First-principles data

| formula | system | theory | remark | result |
|---|---|---|---|---|
| SiH3SiH2 adsorbed on Ni/Si-terminated NiSi(111) precovered with 1.9 dmap per nm² | 1.54 nm² cell, dmap: 1-dimethylamino-2-propoxide | RPBE//rev-vdW-DF2 | the same calculation in rev-vdW-DF2 missed its lab check on clean surfaces; the layer has a lower arrangement that the search missed; the clean surface's cell may differ in width | change in adsorption energy relative to the clean surface (positive = weaker binding) 0.20 eV |
| the gas-phase protolysis WCl5 + PH3 → W(PH2)Cl4 + HCl | - | r2SCAN-D4//ωB97X-D3(BJ) | the same calculation in ωB97M-V missed its lab check on transition metals' reaction enthalpies; strong spin-orbit coupling is left out | ΔH of reaction at 298 K 31.4 kJ/mol |
| the gas-phase protolysis WClF5 + HCl → WCl2F4 + HF | - | ωB97X-D3(BJ) | - | W–F bond distance (reacting bond, first reactant) 1.84 Å; Mayer bond index for the W-F bond that reacts in the first reactant 1.09; W Hirshfeld charge (first reactant) 0.91 e; H–Cl interatomic distance for the bond undergoing reaction in the second reactant 1.28 Å; Mayer bond order of the reacting H-Cl bond in the second reactant 0.99 |
| bare Cu(100) | Co atom (in C6H5CoO; bonded to 6 C, and to 4 Cu of the surface) of the adsorbed product of the step CoCp(CO)2 → Co(C5H5)(CO)* + CO*, coverage 0.99 per nm² | r2SCAN+rVV10 | the product may have lower forms | d_min(Co–C) 1.72 Å; maximum bond distance r_max(Co–C) 2.11 Å; min. Co-Cu bond length (to surface) 2.48 Å; maximum Co–Cu bond distance to the substrate 2.57 Å; height h above the top non-H atom of the adsorbate-free slab 1.9 Å |